Computed values

## adsorbed MoOCl₄ on Mo(110) with preadsorbed CH₃ at 7.1 per nm², in-plane cell area 1.12 nm²
r2SCAN+rVV10//rev-vdW-DF2 results
remark: the same calculation in rev-vdW-DF2 missed its lab check on clean surfaces; the layer rearranges into a higher form than its reference, and a lower one may exist
adsorption energy E_ads (negative = bound): -3.66 eV

## thiophene adsorbed on hydroxylated α-Al2O3(0001), with 15.3 bridging OH per nm², coverage 0.73 per nm², intact
HSE06-D3//r2SCAN+rVV10 results
remark: not checked against measurements
adsorption energy (negative if bound): -0.58 eV

## octafluorocyclobutane adsorbed on dried amorphous SiO2, with strained, exposed Si and 1.4 free OH per nm², coverage 0.69 per nm², intact
RPBE-D3//r2SCAN+rVV10 results
remark: the same calculation in r2SCAN+rVV10 missed its lab check; one small patch, and a learned potential made the glass; the surface is metastable, as it has a lower form
adsorption energy (negative if bound): -0.18 eV

## SiMe2(NMe2)2 adsorbed on hydroxylated monoclinic HfO2(-111), with 2.3 terminal OH and 2.3 bridging OH per nm², molecular adsorbate, areal density 0.76 nm⁻²
ωB97M-V//r2SCAN+rVV10 results
remark: not checked against measurements
adsorption energy (negative if bound): -1.49 eV

## AlMeCl2 adsorbed on Si(100)-(2×1), with one Cl on each dimer atom, molecular adsorbate, areal density 0.85 nm⁻²
HSE06-D3//r2SCAN+rVV10 results
remark: not checked against measurements; counts from the monomer, though the vapour can be largely dimers; at best metastable, as a reacted form is lower in r2SCAN+rVV10
adsorption energy (negative if bound): -0.51 eV

## NH₃ adsorbed on Rh(111) already carrying 6.0 Cl adatoms per square nanometre, in-plane cell area 1.01 nm²
r2SCAN+rVV10//rev-vdW-DF2 results
remark: the same calculation in rev-vdW-DF2 missed its lab check on clean surfaces; the slab's lower magnetic state isn't used
adsorption energy E_ads (negative = bound): -1.53 eV
adsorption energy difference from the bare surface (positive if weaker): -0.28 eV

## Ru(C6H6)(chd) adsorbed on Ru(10-15), chd: 1,3-cyclohexadiene
optB88-vdW//rev-vdW-DF2 results
remark: the same calculation in rev-vdW-DF2 missed its lab check; some starts fell apart, so it may be short-lived
adsorption energy E_ads (negative = bound): -3.79 eV
formation energy, ΔE_form, using solid Ru, CH₄ gas and H₂ gas as references: 9.94 eV

## HF-adsorbed hydroxylated m-ZrO₂ (001) surface, 7.5 bridging OH groups/nm², molecular adsorbate, areal density 0.93 nm⁻²
ωB97M-V//r2SCAN+rVV10 results
remark: not checked against measurements; at best metastable, as a reacted form is lower in r2SCAN+rVV10
adsorption energy (negative if bound): -0.50 eV